Calculated properties

Task: estimate the DFT-HSE06 result for an interstitial C atom close to the interface between SiO$_{2}$ and 4H-SiC(1$\bar{1}$00) (6.2 Å from interface 2 inside 4H-SiC, 1 C + 2 Si bonds in charge state +2, 4 Si bonds in charge state -2) (remark: one site in one model; this method missed its lab check).
Answer: disproportionation energy U_eff for 2 D^q → D^(q+1) + D^(q−1), q = +1 0.72 eV

Task: estimate the HISS result for interstitial O near the a-ZrO$_{2}$/a-SiO$_{2}$ interface (z = 0.8 Å into a-ZrO$_{2}$ (z = 0 at interface 1), nearest bonded atoms 2 O at q = +2 and 3 Zr at q = -2) (remark: one site in one model; the defect moves or rebonds away from this site; not converged with the cell's size; its depth differs with its charge; the same calculation in HSE06 missed its lab check).
Answer: disproportionation energy U_eff for 2 D^q → D^(q+1) + D^(q−1), q = +1 -0.48 eV, disproportionation energy U_eff for 2 D^q → D^(q+1) + D^(q−1), q = 0 1.25 eV and disproportionation energy U_eff for 2 D^q → D^(q+1) + D^(q−1), q = -1 -1.21 eV

Q: What does HISS give for an Al vacancy near the interface of Si3N4 on the polar faces of Al0.25Ga0.75N (5.8 Å into the Al0.25Ga0.75N from interface 1, the metal face, (0001), of Al0.25Ga0.75N against Si3N4, at a site bonded to 4 N) (remark: one site in one model; the defect moves or rebonds away from this site; the same calculation in HSE06 missed its lab check)?
A: The disproportionation energy U_eff for 2 D^q → D^(q+1) + D^(q−1), q = +3 is 1.18 eV.

Q: What does TASK give for near-interface V_Ga, fully strained (pseudomorphic) Al$_{0.25}$Ga$_{0.75}$N on GaN(0001) (interface 1: Ga-polar GaN(0001) against Al$_{0.25}$Ga$_{0.75}$N, site 6.2 Å into GaN with 4 N neighbours) (remark: one site in one model; the defect moves or rebonds away from this site; a broken-symmetry spin state; the same calculation in HSE06 missed its lab check)?
A: The disproportionation energy U_eff for 2 D^q → D^(q+1) + D^(q−1), q = +2 is -0.75 eV and the disproportionation energy U_eff for 2 D^q → D^(q+1) + D^(q−1), q = +1 is 0.39 eV.

Q: What does DFT-r2SCAN give for an O interstitial near the Al$_{2}$SiO$_{5}$/GaN(0001) interface (0.0 Å into the amorphous Al2SiO5 from interface 2, the N face, (000-1), of GaN against Al2SiO5, bonded to 1 Al + 3 Ga at charge +2, bonded to 1 Ga + 2 Si at charge -2) (remark: one site in one model; the same calculation in HSE06 missed its lab check)?
A: The disproportionation energy U_eff for 2 D^q → D^(q+1) + D^(q−1), q = -1 is -0.33 eV.

Q: What does HISS give for interstitial In near the a-SiO$_{2}$/a-InGaZnO$_{4}$ interface in structure model 2 (site in a-SiO$_{2}$ at 0.6 Å from interface no. 1, coordinated by 6 O in the +3 state and by 6 O in the +1 state) (remark: one site in one model; includes a wider rearrangement of the stack; not converged with the cell's size; the same calculation in HSE06 missed its lab check)?
A: The disproportionation energy U_eff for 2 D^q → D^(q+1) + D^(q−1), q = +2 is -1.33 eV.

Q: What does DFT-HSE06 give for self-trapped holes (a peroxide at charge +2) in amorphous In-Ga-Zn oxide (In:Ga:Zn = 5:1:3) (on atoms near (within a few Å of) an O site of the highest valence state, which started with one Zn bond of 1.89 Å and In bonds of 2.07, 2.24 and 2.24 Å) (remark: a learned potential made the glass; not checked against measurements, and a related check on crystals missed; a single hole may be bound too weakly; one site in one model)?
A: The correlation energy U including structural relaxation is -0.69 eV.

Q: What does DFT-r2SCAN give for a gallium vacancy near the interface of Al$_{2}$O$_{3}$ with the As-terminated (001) surface of In$_{0.5}$Ga$_{0.5}$As (d = 8.4 Å from interface 2 into In$_{0.5}$Ga$_{0.5}$As, bottom As-terminated (001) face of In$_{0.5}$Ga$_{0.5}$As facing Al$_{2}$O$_{3}$, 4-fold As coordination) (remark: one site in one model; the defect moves or rebonds away from this site; not converged with the cell's size; the same calculation in HSE06 missed its lab check)?
A: The disproportionation energy U_eff for 2 D^q → D^(q+1) + D^(q−1), q = 0 is -0.53 eV.

Q: What does DFT-HSE06 give for N on Si's site near the interface of pseudomorphic Si0.75Ge0.25 on Si(001) (depth 3.1 Å in Si$_{0.75}$Ge$_{0.25}$ from interface 1, 4 Si nearest neighbours) (remark: one site in one model; this method missed its lab check)?
A: The disproportionation energy U_eff for 2 D^q → D^(q+1) + D^(q−1), q = 0 is 0.49 eV.

Q: What does HISS give for silicon substituting for hafnium near the interface of amorphous HfO$_{2}$ on amorphous SiO$_{2}$ (distance to interface 2 = 0.3 Å, in a-HfO$_{2}$, O coordination number 7) (remark: one site in one model; involves a charge at which the stack's own anions bond to each other; not converged with the cell's size; the same calculation in HSE06 missed its lab check)?
A: The disproportionation energy U_eff for 2 D^q → D^(q+1) + D^(q−1), q = +1 is -1.14 eV.

Task: estimate the DFT-r2SCAN result for interstitial O near the a-HfO$_{2}$/a-Al$_{2}$O$_{3}$ interface (z = 0.9 Å into a-Al$_{2}$O$_{3}$ (z = 0 at interface 2), nearest bonded atoms 2 O at q = +2, 2 Al and 2 Hf at q = -2) (remark: one site in one model; the defect moves or rebonds away from this site; not converged with the cell's size; its depth differs with its charge; the same calculation in HSE06 missed its lab check).
Answer: disproportionation energy U_eff for 2 D^q → D^(q+1) + D^(q−1), q = +1 -0.36 eV

Task: estimate the DFT-HSE06 result for Al-vacancy defect near the interface between Al$_{2}$O$_{3}$ and Al$_{0.25}$Ga$_{0.75}$N(0001) (interface 1: Ga-polar Al$_{0.25}$Ga$_{0.75}$N(0001) against Al$_{2}$O$_{3}$, site 6.0 Å into Al$_{0.25}$Ga$_{0.75}$N with 4 N neighbours) (remark: one site in one model; the defect moves or rebonds away from this site; a broken-symmetry spin state; this method missed its lab check).
Answer: disproportionation energy U_eff for 2 D^q → D^(q+1) + D^(q−1), q = +2 0.12 eV and disproportionation energy U_eff for 2 D^q → D^(q+1) + D^(q−1), q = +1 -0.34 eV

Task: estimate the HISS result for In on Hf's site near the interface of amorphous HfO2 on amorphous In2O3 (0.4 Å into the amorphous HfO2 from interface 1, at a site bonded to 6 O) (remark: one site in one model; involves a charge at which the stack's own anions bond to each other; not converged with the cell's size; the same calculation in HSE06 missed its lab check).
Answer: disproportionation energy U_eff for 2 D^q → D^(q+1) + D^(q−1), q = 0 -1.02 eV

Task: estimate the HISS result for interstitial O near the a-Al$_{2}$O$_{3}$/a-SiO$_{2}$ interface (at a depth of 4.7 Å in amorphous Al$_{2}$O$_{3}$ from interface 1, bonded to 2 Al + 1 O for q = +1 and to 3 Al for q = -2) (remark: one site in one model; includes a wider rearrangement of the stack; the defect moves or rebonds away from this site; not converged with the cell's size; its depth differs with its charge; the same calculation in HSE06 missed its lab check).
Answer: disproportionation energy U_eff for 2 D^q → D^(q+1) + D^(q−1), q = -1 -1.07 eV

Task: estimate the DFT-r2SCAN result for a Ga vacancy near the interface of Al$_{2}$O$_{3}$ on the Ga-terminated surface of GaAs(001) (depth 3.2 Å into GaAs from interface 1 (top cation-terminated GaAs(001)/Al$_{2}$O$_{3}$ interface), bonded to 4 As) (remark: one site in one model; includes a wider rearrangement of the stack; not converged with the cell's size; the same calculation in HSE06 missed its lab check).
Answer: disproportionation energy U_eff for 2 D^q → D^(q+1) + D^(q−1), q = -1 0.06 eV and disproportionation energy U_eff for 2 D^q → D^(q+1) + D^(q−1), q = -2 -0.19 eV

Task: estimate the TASK result for an In vacancy near the interface of In$_{0.5}$Ga$_{0.5}$As strained in-plane to the InP(001) lattice (distance into InP from interface 1: 0.8 Å, first coordination shell of 2 As and 2 P) (remark: one site in one model; the defect moves or rebonds away from this site; a broken-symmetry spin state; the same calculation in HSE06 missed its lab check).
Answer: disproportionation energy U_eff for 2 D^q → D^(q+1) + D^(q−1), q = -1 -0.12 eV

Task: estimate the TASK result for a near-interface Ga vacancy, SiO$_{2}$ on (1$\bar{1}$00) GaN (depth 3.4 Å in GaN from interface 2, 4 N nearest neighbours) (remark: one site in one model; the defect moves or rebonds away from this site; not converged with the cell's size; the same calculation in HSE06 missed its lab check).
Answer: disproportionation energy U_eff for 2 D^q → D^(q+1) + D^(q−1), q = +3 1.65 eV

Task: estimate the HISS result for interstitial H near the interface of GeO2 on Ge(001) (2.5 Å into the Ge from interface 2, bonded to 1 O at charge +1, bonded to 1 Ge at charge -1) (remark: one site in one model; includes a wider rearrangement of the stack; not converged with the cell's size; its depth differs with its charge; the same calculation in HSE06 missed its lab check).
Answer: disproportionation energy U_eff for 2 D^q → D^(q+1) + D^(q−1), q = 0 -0.29 eV

Task: estimate the DFT-r2SCAN result for oxygen interstitial in low-density a-InGaZnO$_{4}$ with a density of 5.24 g cm⁻³ (at a site where it rests at charge 0 as a peroxide ion, with O bonded to Zn at 1.96 Å, Zn at 2.10 Å, In at 2.23 Å, and O bonded to Zn at 2.01 Å, In at 2.32 Å) (remark: a learned potential made the glass; not checked against measurements, and a related check on crystals missed; a single hole may be bound too weakly; one site in one model; a lower form exists).
Answer: correlation energy U including structural relaxation -0.52 eV

Q: What does TASK give for an O vacancy near the interface of Al2O3 on Si(001) (1.0 Å into the amorphous Al2O3 from interface 2, the lower (001) face of Si against Al2O3, at a site bonded to 2 Al + 1 Si) (remark: one site in one model; a nearby site is lower; a lower state of another sort isn't counted; a lower structure may be missing; the same calculation in HSE06 missed its lab check)?
A: The disproportionation energy U_eff for 2 D^q → D^(q+1) + D^(q−1), q = +1 is -0.65 eV.

Q: What does HISS give for C_Si near the 4H-SiC(0001)/Al$_{2}$O$_{3}$ interface (in 4H-SiC at a depth of 0.6 Å from its C-face (000$\bar{1}$) interface with Al$_{2}$O$_{3}$ (no. 2), 4 C in the site's first shell) (remark: one site in one model; includes a wider rearrangement of the stack; not converged with the cell's size; the same calculation in HSE06 missed its lab check)?
A: The disproportionation energy U_eff for 2 D^q → D^(q+1) + D^(q−1), q = -1 is 1.12 eV.

Task: estimate the HISS result for Hf on Mo's site near the interface of amorphous HfO2 on monolayer MoS2 (3.0 Å into the monolayer MoS2 from interface 2, at a site bonded to 6 S) (remark: one site in one model; a broken-symmetry spin state).
Answer: disproportionation energy U_eff for 2 D^q → D^(q+1) + D^(q−1), q = 0 0.53 eV and disproportionation energy U_eff for 2 D^q → D^(q+1) + D^(q−1), q = -1 0.50 eV

Task: estimate the DFT-r2SCAN result for a Ge vacancy near the interface of a pseudomorphic Ge layer grown on Si(001) (5.1 Å from interface 1 into the Ge, bonded to 4 Ge atoms) (remark: one site in one model; the same calculation in HSE06 missed its lab check).
Answer: disproportionation energy U_eff for 2 D^q → D^(q+1) + D^(q−1), q = -1 0.20 eV

Task: estimate the DFT-HSE06 result for nitrogen vacancy near the a-Al$_{2}$O$_{3}$/a-Si$_{3}$N$_{4}$ interface (distance to interface 2 = 4.1 Å, in a-Si$_{3}$N$_{4}$, Si coordination number 2) (remark: one site in one model; this method missed its lab check).
Answer: disproportionation energy U_eff for 2 D^q → D^(q+1) + D^(q−1), q = 0 0.05 eV

Task: estimate the HISS result for interstitial O in the HfO$_{2}$/Si(001) interface region (0.7 Å into the Si from interface 1, the upper (001) face of Si against HfO2, bonded to 2 Si at charge 0, bonded to 1 Hf + 2 Si at charge -2) (remark: one site in one model; not converged with the cell's size; the same calculation in HSE06 missed its lab check).
Answer: disproportionation energy U_eff for 2 D^q → D^(q+1) + D^(q−1), q = -1 -2.21 eV

Q: What does DD-PBE0 give for O at an interstitial site in amorphous Ga-Zn oxide (Ga:Zn = 1:1 at. ratio) (at a site where it rests at charge 0 as a peroxide ion, with O bonded to Zn at 1.96 Å, Zn at 2.07 Å, and O bonded to Zn at 2.03 Å, Zn at 2.16 Å, Zn at 2.19 Å, Zn at 2.42 Å) (remark: a learned potential made the glass; not checked against measurements, and a related check on crystals missed; a single hole may be bound too weakly; one site in one model; may include the glass's own relaxation; a lower form of another sort isn't counted)?
A: The correlation energy U including structural relaxation is -1.17 eV.

Q: What does DFT-HSE06 give for oxygen vacancy near the a-La$_{2}$O$_{3}$/a-HfO$_{2}$ interface (site with 3 Hf and 1 La neighbors in amorphous HfO$_{2}$, 1.2 Å away from interface 2) (remark: one site in one model; a lower structure may be missing; this method missed its lab check)?
A: The disproportionation energy U_eff for 2 D^q → D^(q+1) + D^(q−1), q = +1 is -0.24 eV.

Task: estimate the DFT-HSE06 result for the H interstitial at the SiO$_{2}$/Si$_{0.75}$Ge$_{0.25}$(110) interface (Si$_{0.75}$Ge$_{0.25}$ strained to Si) (Si$_{0.75}$Ge$_{0.25}$, 0.2 Å from interface 1, bonding to Si: 1 at charge +1, 1 at charge -1) (remark: one site in one model; its rebonding leaves an atom further out short of a bond; its depth differs with its charge; this method missed its lab check).
Answer: disproportionation energy U_eff for 2 D^q → D^(q+1) + D^(q−1), q = 0 -0.72 eV

Q: What does DFT-r2SCAN give for an As vacancy near the interface of Al$_{0.25}$Ga$_{0.75}$As strained in-plane to the GaAs(001) lattice (distance into Al$_{0.25}$Ga$_{0.75}$As from interface 1: 5.0 Å, first coordination shell of 1 Al and 3 Ga) (remark: one site in one model; the same calculation in HSE06 missed its lab check)?
A: The disproportionation energy U_eff for 2 D^q → D^(q+1) + D^(q−1), q = +2 is -0.26 eV.

Task: estimate the HSE06 (relaxed in HSE06) result for N_O in amorphous In-Ga-Zn-O (In:Ga:Zn = 2:3:1) (average over sites) (remark: a learned potential made the glass; not checked against measurements, and a related check on crystals missed).
Answer: correlation energy U including structural relaxation -0.36 eV

Q: What does r2SCAN+rVV10 give for V_O near the interface of amorphous Al$_{2}$O$_{3}$ deposited on monolayer WSe$_{2}$ (distance to interface 2 = 2.1 Å, in a-Al$_{2}$O$_{3}$, Al coordination number 3) (remark: one site in one model; not converged with the cell's size; a lower structure may be missing; the same calculation in HSE06 missed its lab check)?
A: The disproportionation energy U_eff for 2 D^q → D^(q+1) + D^(q−1), q = +1 is -0.79 eV.

Task: estimate the TASK result for nitrogen substituting for oxygen near the interface of amorphous Al$_{2}$O$_{3}$ on amorphous InGaZn$_{4}$O$_{7}$ (distance to interface 1 = 0.3 Å, in a-Al$_{2}$O$_{3}$, nearest neighbors 1 × Al, 1 × Ga, 2 × Zn) (remark: one site in one model; includes a wider rearrangement of the stack; not converged with the cell's size; an unsure charge correction; the same calculation in HSE06 missed its lab check).
Answer: disproportionation energy U_eff for 2 D^q → D^(q+1) + D^(q−1), q = +4 0.33 eV